RbPb2Ta3O10 (space group No. 38) was studied in HSE06, where its calculated band gap Eg equals 3.6 eV.
BaVN2 (space group Cmce) was studied in r2SCAN, where its lattice thermal conductivity anisotropy κ_max/κ_min at 300 K (r2SCAN) equals 2.4, its smallest principal value of the lattice thermal conductivity tensor at 300 K calculated with the r²SCAN functional equals 1.87 W/m-K, its mode-averaged phonon linewidth normalized by frequency at 300 K with the r2SCAN meta-GGA equals 2.0 %, its max. principal κL (300 K, BTE, r2SCAN) equals 4.43 W/m-K, its phonon mean-free-path at a normalised accumulated thermal conductivity of 0.5 at 300 K (Peierls–Boltzmann equation, r²SCAN) equals 9.2 nm and its isotopically pure average lattice thermal conductivity at 300 K (r2SCAN, BTE) equals 3.44 W/m-K.
Within r²SCAN+rVV10, PdNb2Se5 (space group No. 12) is found to have a volume of 21 Å³ per atom.
RbCuTe2 (space group P4/nmm) was studied in r²SCAN+rVV10, where its lowest plasma energy ħω_p over all polarisations equals 0.11 eV, its solar absorptance of a flat surface equals 44 %, its plasmonic quality factor −ε1/ε2 at 633 nm equals 0.92 and its reflectivity R(λ = 633 nm) equals 59 %.
Within r2SCAN, MnRhAl2 (space group No. 123) is found to have a density of 6.56 g cm⁻³, an energy relative to the most stable decomposition products of 35 meV atom⁻¹, a cohesive energy of the solid of 4.67 eV/atom and a D(EF) of 0.32 per eV per atom.
Mg3Ga2O6 (space group C2/m) was studied in HSE06, where its calculated smallest valence-to-conduction band separation at the same k-point equals 5.41 eV, its density equals 4.75 g cm⁻³ and its energy relative to the most stable decomposition products equals 103 meV atom⁻¹.
Within HSE06, RbSc(SO4)2 (space group No. 12) is found to have a calculated smallest valence-to-conduction band separation at the same k-point of 6.55 eV.
Within a learned potential, harmonic, on a structure that the potential relaxed and DFT didn't, KNa3Ca4B4O12 (space group No. 1) is found to have a minimum optical mode frequency at Γ from a machine-learning force field (MLFF, imaginary modes negative) of 52 cm-1, a ML-potential frequency of the top Gamma-point phonon excluding the LO shift of 1320 cm-1, a lowest phonon frequency at cell-doubling wavevectors from a machine-learning potential (negative if imaginary) of 34 cm-1, a largest imaginary phonon frequency from a machine-learning potential (given as negative, 0 if none) of 0 cm-1, a phonon ω_max (MLIP) of 1390 cm-1 and a MLIP-predicted mean phonon wavenumber of 453 cm-1.
Li2MgPd (space group Fm-3m) was studied in r²SCAN, from the optical spectrum, where its plasma frequency ωp of the free electrons equals 6.78 eV.
WTeO5 (space group No. 4) was studied in HSE06, where its calculated smallest valence-to-conduction band separation at the same k-point equals 3.59 eV.
LiBe2AlTe4 (space group No. 82) was studied in r²SCAN+rVV10, where its ΔEf equals -0.6 eV/atom.
Within HSE06, on the structure from r²SCAN, of the electrons alone, at long wavelengths, ZnNi(CN)4 (space group Cccm) is found to have a n (HSE06) of 1.607 and an optical birefringence from the HSE06 hybrid functional of 0.284.